{"compound": "monoclinic PdAu5", "space_group": "#10", "method": "r2SCAN", "computed band gap [eV]": 0.00}
{"compound": "tetragonal KTlCl4 (001)", "space_group": "#88", "system": "3.8 Å thick layer", "method": "mBEEF", "ionization potential [eV]": 8.39}
{"compound": "YO", "space_group": "R-3m", "system": "(10-10) surface, 10.3 Å film", "method": "r2SCAN", "work function [eV]": 3.01}
{"compound": "Ni3In", "space_group": "Pm-3m", "system": "Pd substituting for Ni, 1 in 24", "method": "HSE06", "remark": "doubtful: the cells may be in different spin or electronic states, so their differences needn't come from the stated change", "density of states within about 0.4 eV of the Fermi level [states/eV per atom]": 0.325, "spin polarisation near the Fermi level [%]": -20.39, "net spin moment of the cell [μB]": 11.93, "largest spin moment on one atom [μB]": 0.781}
{"compound": "rhombohedral SrCa2Mg2Ga2 (11-20)", "space_group": "#166", "system": "4.8 Å thick layer", "method": "BEEF-vdW", "work function [eV]": 3.11}
{"compound": "cubic Pt3Al (311)", "space_group": "#221", "system": "3.5 Å thick layer", "method": "r2SCAN", "remark": "doubtful: the cells may differ in a second way, such as a distortion that only some of them made, so their differences needn't come from the stated change", "mean distance to the nearest neighbour [Å]": 2.547, "distance between the film's outermost nuclei [Å]": 2.172, "shortest distance between two atoms [Å]": 2.493}
{"compound": "orthorhombic CdSnGe2O7", "space_group": "#74", "system": "substitutional silicon impurity at the germanium site (SiGe) (site 1 of 2), substituted fraction x = 1/8", "method": "HISS", "computed widest gap near the Fermi level [eV]": 3.973, "computed gap between filled and empty levels [eV]": 3.973}
{"compound": "hexagonal Mg3Y3CuZn2 (10-10)", "space_group": "#189", "system": "6.4 Å thick layer", "method": "PBEsol", "work function [eV]": 3.09}
{"compound": "hexagonal RuNi2Cu", "space_group": "#187", "system": "neutral nickel vacancy (VNi), 36-atom simulation cell", "method": "r2SCAN", "density of states within about 0.4 eV of the Fermi level [states/eV per atom]": 1.124}
{"compound": "tetragonal STO", "space_group": "#140", "system": "substitutional bromine impurity at the oxygen site (BrO) (6-fold site), substituted fraction x = 1/24", "method": "HSE06", "remark": "doubtful", "net spin moment of the cell [μB]": 0.500, "largest spin moment on one atom [μB]": 0.056}
{"compound": "monoclinic La6AgGa", "space_group": "#12", "system": "substitutional copper impurity at the silver site (CuAg), substituted fraction x = 1/4", "method": "HSE06", "density of states within about 0.4 eV of the Fermi level [states/eV per atom]": 1.015}
{"compound": "triclinic Ti2GaSnGe2", "space_group": "#1", "method": "PBEsol", "formation energy [eV/atom]": -0.43}
{"compound": "hexagonal Au2Ag7 (10-10)", "space_group": "#189", "system": "6.9 Å thick layer", "method": "PBEsol", "remark": "doubtful", "work function [eV]": 4.81}
{"compound": "orthorhombic W3S2Te2Se2", "space_group": "#44", "method": "r2SCAN+rVV10", "density [g/cm³]": 8.602, "mean distance to the nearest neighbour [Å]": 2.535, "lattice constant a [Å]": 3.329, "lattice constant b [Å]": 41.51, "lattice constant c [Å]": 5.749, "mean distance from Se to its 3 nearest neighbours [Å]": 2.521}
{"compound": "rhombohedral InGaAl2O6", "space_group": "#148", "system": "substitutional titanium impurity at the indium site (TiIn), substituted fraction x = 1/4", "method": "r2SCAN", "net spin moment of the cell [μB]": 1, "largest spin moment on one atom [μB]": 0.782}
{"compound": "stannite Cu2CdGeTe4", "method": "PBE0", "remark": "doubtful", "computed widest gap near the Fermi level [eV]": 1.228}